Computed values

| crystal | space group | case | theory | remark | result | measured |
|---|---|---|---|---|---|---|
| CCl3F | Pnma | - | rVV10 | doubtful | hole conductivity effective mass (directional harmonic mean) 3.681 m₀ | - |
| WPt6Ti5 | Cmmm | - | DFT (PBEsol) | - | lowest zone-center optical phonon frequency (negative if imaginary) 73.32 1/cm | - |
| Ga4MoTaV | I-4m2 | - | DFT (PBEsol) | - | average volume per atom 14.9 Å³ per atom | - |
| Sc6As4TeS | C2/m | +1% uniaxial strain along [001] | PET-MAD-S 1.6 (machine-learned potential) | - | average volume per atom 20.9 Å³ per atom | - |
| Cu2HgS2SeSiTe | P1 | -4.5% (001) biaxial strain, out-of-plane dimension fixed | hybrid DFT (HSE06) | doubtful | hole conductivity effective mass (directional harmonic mean) 0.566 m₀ | - |
| MgAgAlSe3 | Cm | -3% uniaxial strain along [010] | DFT (r2SCAN) | - | theoretical VBM–CBM gap 1.36 eV | - |
| Bi2Ge2Te5 | - | 2D form | DFT-LDA | - | electron affinity (EA) 4.42 eV | - |
| HgS2SeZn2 | P3m1 | - | Stillinger-Weber (force field) | - | K_0 77 GPa | - |
| Cd3Se2Te | P2/m | - | WC | - | DOS within ~0.4 eV of E_F 0.325 states/eV per atom | - |
| Al4AsGa2P5 | P3m1 | -4.5% (0001) biaxial strain, out-of-plane dimension fixed | DFT (PBEsol) | - | onset of the high-absorption region (α ≥ 10/μm) 3.153 eV; reflectivity R(λ = 589 nm) 30.95 %; optical constant n at 589 nm 3.508; imaginary refractive index (589 nm) 0.012; optical constant n at 193 nm 1.369; imaginary refractive index (193 nm) 2.934 | - |
| AlAs3Ga5N3 | P3m1 | - | DFT (r2SCAN) | - | DOS within ~0.4 eV of E_F 0.062 states/eV per atom | - |
| AsGa6NP4 | P3m1 | - | optPBE-vdW | - | ΔH_f -0.29 eV atom⁻¹ | - |
| cadmium aluminum oxide (CdAl2O4) | P2_1/m | (001) biaxial strain, ε = -2% | DFT (PBEsol) | - | hole conductivity effective mass (directional harmonic mean) 0.904 m₀; elastic strain energy 12.37 meV/atom; average in-plane stress (tensile positive) -7.910 GPa | - |
| PbF4 | C2/c | - | LC-ωPBE | - | theoretical smallest valence-to-conduction band gap at the same k-point 8.146 eV | - |
| wurtzite cadmium monoxide | P6_3mc | - | DFT (r2SCAN) | - | theoretical VBM–CBM gap 0.16 eV | CdO (Fm-3m): optical gap 2.1 eV (mostly optical data, may exceed electronic gap) |
| alpha-CF4 | C2/c | - | DFT-LDA | - | theoretical VBM–CBM gap 9.07 eV | - |
| N2O8SrTi | C2/c | - | DFT (PBEsol) | - | theoretical smallest valence-to-conduction band gap at the same k-point 2.217 eV | - |
| CNTi3V | Amm2 | - | vdW-DF2 | doubtful: it includes the strain energy of another functional's geometry | ΔH_f -0.85 eV atom⁻¹ | - |
| KMgSbBr2Cl4 | C2 | - | hybrid DFT (HSE06) | - | theoretical smallest valence-to-conduction band gap at the same k-point 4.142 eV | - |
| FeAl12 | Im-3 | - | DFT (PBEsol) | - | DOS within ~0.4 eV of E_F 0.349 states/eV per atom | - |
| ordered Sr0.25Ca0.75Cu | P3m1 | - | PET-OMAD-S (machine-learned potential) | - | average volume per atom 26.8 Å³ per atom | - |
| CH4Bi2O | P-42_1m | at a pressure of 3 GPa | HSE06+D3(BJ) | - | theoretical VBM–CBM gap 0.00 eV | - |
| ordered Hf0.5Ti1.5P | I4mm | - | DFT (r2SCAN) | - | average volume per atom 15.4 Å³ per atom | - |
| Bi2FeMnO6 | R-3 | - | LAK | doubtful: it includes the strain energy of another functional's geometry | ΔH_f -1.60 eV atom⁻¹ | - |